Simulation summary

Fe6CoPt intermetallic [P4/mmm] was studied in r²SCAN, where its Fe–Co nearest-neighbor distance equals 2.47 Å, its minimum Fe–Fe interatomic distance equals 2.47 Å and its Fe–Pt nearest-neighbor distance equals 2.55 Å.
Within r²SCAN, Na3Tl2AcO6 (sodium thallium actinium oxide) [C2/m] is found to have a Na–O nearest-neighbor distance of 2.30 Å, a Tl–O nearest-neighbor distance of 2.30 Å and an Ac–O nearest-neighbor distance of 2.48 Å.
Within r2SCAN+rVV10, CsNaYCl5 [C2/c] is found to have an Y–Cl nearest-neighbor distance of 2.62 Å, a Na–Cl nearest-neighbor distance of 2.64 Å and a Cs–Cl nearest-neighbor distance of 3.41 Å.
HfPdAl [Pnma] was studied in r²SCAN, where its Pd–Al nearest-neighbor distance equals 2.52 Å and its Hf–Pd nearest-neighbor distance equals 2.73 Å.
Within r2SCAN+U, K3MnBrF6 [P4/mbm] is found to have a Mn–F nearest-neighbor distance of 1.81 Å, a K–F nearest-neighbor distance of 2.82 Å and a K–Br nearest-neighbor distance of 3.02 Å.
Within r2SCAN+rVV10, MnV2S6 (manganese vanadium sulfide) [C2/m] is found to have a Mn–S nearest-neighbor distance of 2.32 Å and a V–S nearest-neighbor distance of 2.32 Å.
C16H18N4O2 [P-1] was studied in r2SCAN+rVV10, where its H–N nearest-neighbor distance equals 1.02 Å, its C–H nearest-neighbor distance equals 1.08 Å, its C–O nearest-neighbor distance equals 1.24 Å and its C–N nearest-neighbor distance equals 1.33 Å.
Within r²SCAN, ScZrGa2 intermetallic [Amm2] is found to have a minimum Ga–Ga interatomic distance of 2.54 Å, a Sc–Ga nearest-neighbor distance of 2.81 Å and a Zr–Ga nearest-neighbor distance of 2.83 Å.
Ti5In2Al intermetallic [I4/mmm] was studied in r²SCAN, where its Ti–Al nearest-neighbor distance equals 2.87 Å, its minimum Ti–Ti interatomic distance equals 2.87 Å and its minimum In–In interatomic distance equals 2.90 Å.
Within r2SCAN+rVV10, TlNpI6 (thallium neptunium iodide) [C2/m] is found to have a Np–I nearest-neighbor distance of 2.92 Å and a Tl–I nearest-neighbor distance of 3.34 Å.
CoSi (cobalt monosilicide) [P21/c] was studied in r²SCAN, where its Co–Si nearest-neighbor distance equals 2.28 Å.
TlPuS2 (thallium plutonium sulfide) [R-3m] was studied in r2SCAN+rVV10, where its Pu–S nearest-neighbor distance equals 2.80 Å and its Tl–S nearest-neighbor distance equals 3.23 Å.
C18H14N2O [C2/c] was studied in r2SCAN+rVV10, where its C–H nearest-neighbor distance equals 1.08 Å, its C–N nearest-neighbor distance equals 1.29 Å and its C–O nearest-neighbor distance equals 1.36 Å.
Within r²SCAN, PtAgZn4 intermetallic [C2/m] is found to have a minimum Zn–Zn interatomic distance of 2.63 Å, a Pt–Zn nearest-neighbor distance of 2.65 Å and an Ag–Zn nearest-neighbor distance of 2.74 Å.
Ba3Tc2O9 (barium technetium oxide) [R-3m] was studied in r²SCAN, where its Tc–O nearest-neighbor distance equals 1.81 Å and its Ba–O nearest-neighbor distance equals 2.78 Å.
BaCu3Sb2 (barium copper antimonide) [C2/m] was studied in r²SCAN, where its minimum Cu–Cu interatomic distance equals 2.41 Å, its Cu–Sb nearest-neighbor distance equals 2.56 Å and its Ba–Sb nearest-neighbor distance equals 3.48 Å.
Mg3Rh5Si6 (magnesium rhodium silicide) [Pmmn] was studied in r²SCAN, where its Rh–Si nearest-neighbor distance equals 2.37 Å, its Mg–Si nearest-neighbor distance equals 2.67 Å and its Mg–Rh nearest-neighbor distance equals 2.70 Å.
Hg4As2O7 [Pnma] was studied in r²SCAN, where its As–O nearest-neighbor distance equals 1.66 Å and its Hg–O nearest-neighbor distance equals 2.13 Å.
CrAsP [C2/m] was studied in r²SCAN, where its minimum P–P interatomic distance equals 2.24 Å, its Cr–P nearest-neighbor distance equals 2.38 Å and its Cr–As nearest-neighbor distance equals 2.55 Å.
MgTi5Pt6 intermetallic [Immm] was studied in r²SCAN, where its Ti–Pt nearest-neighbor distance equals 2.70 Å and its Mg–Pt nearest-neighbor distance equals 2.75 Å.
Within r2SCAN+U+rVV10, TiI2Cl [Cmcm] is found to have a Ti–Cl nearest-neighbor distance of 2.43 Å and a Ti–I nearest-neighbor distance of 2.82 Å.
Within r2SCAN+rVV10, RbCaZnI5 (rubidium calcium zinc iodide) [C2/c] is found to have a Zn–I nearest-neighbor distance of 2.61 Å, a Ca–I nearest-neighbor distance of 2.98 Å and a Rb–I nearest-neighbor distance of 3.55 Å.
Within r²SCAN, Sc6MgIn [P4/mmm] is found to have a Sc–In nearest-neighbor distance of 3.20 Å, a minimum Sc–Sc interatomic distance of 3.20 Å and a Sc–Mg nearest-neighbor distance of 3.21 Å.
Within r2SCAN+U+rVV10, RbTlMnBr6 (rubidium thallium manganese bromide) [P-31c] is found to have a Mn–Br nearest-neighbor distance of 2.48 Å, a Tl–Br nearest-neighbor distance of 3.33 Å and a Rb–Br nearest-neighbor distance of 3.36 Å.